Simulation summary

compound	system	functional	remark	result
Ni(PF3)4/SiH4/H2 thermal ALD process for Ni2Si on Ni-terminated δ-Ni2Si(100) (indexed with b < a < c)	doses: 10 Pa for 2 s then 100 Pa for 10 s then 100 Pa for 10 s, with 5 s purges	a mean-field microkinetic model on r²SCAN+rVV10//rev-vdW-DF2 (worse than guessing on published processes)	this model missed its lab check; growth from the precursor alone may be false; saturation is unsure, as dense layers rebuild the surface; unlimited, CVD-like growth from an endless supply of gas, off the film's composition; the precursor alone deposits more if its residues can form a compound	net GPC (Ni, 400 °C) 1.6 atoms/nm²; net GPC (Si, 400 °C) 3.3 atoms/nm²
thermal ALD of Ni on the (111) surface of Ni with alternating Ni(Me-amd)2 and Al(CH3)3 pulses, precursor first	doses: 10 Pa for 2 s then 100 Pa for 10 s, with 5 s purges, Me-amd: N,N'-dimethylacetamidinate	a mean-field microkinetic model on optB88-vdW//rev-vdW-DF2 (worse than guessing on published processes)	this model missed its lab check; the model has no sink for the precursor's carbon, so any that stays limits growth; no growth of Ni, with solid C favoured; that may be false, as this functional puts deposition too far uphill	net GPC (Ni, 100 °C) 0.00 atoms/nm²
CpNi(allyl)/Si3H8 thermal ALD of NiSi on Ni/Si-terminated NiSi(010), cell axes ordered b < a < c	doses: 10 Pa for 2 s then 100 Pa for 10 s, with 5 s purges	a mean-field microkinetic model on r²SCAN+rVV10//rev-vdW-DF2 (worse than guessing on published processes)	this model missed its lab check; growth from the precursor alone may be false; the precursor already loosens a ligand as it lands; the model has no sink for the precursor's carbon, so any that stays limits growth; saturation is unsure, as dense layers rebuild the surface; self-limited growth, off the film's composition, with solid C favoured	net GPC (Ni, 300 °C) 0.15 atoms/nm²; net GPC (Si, 300 °C) 0.31 atoms/nm²
thermal ALD of NiAl on Al/Ni-terminated NiAl(110) from Ni(CH2CHCH2)Cp, then AlH3(N(CH3)3)	doses: 10 Pa for 2 s then 100 Pa for 10 s, with 5 s purges	a mean-field microkinetic model on r²SCAN+rVV10//rev-vdW-DF2 (worse than guessing on published processes)	this model missed its lab check; the model has no sink for the precursor's carbon, so any that stays limits growth; the cycles deposit an excess of the co-reactant's metal, with solid C favoured; the co-reactant alone keeps depositing its own metal	net GPC (Ni, 300 °C) 0.029 atoms/nm²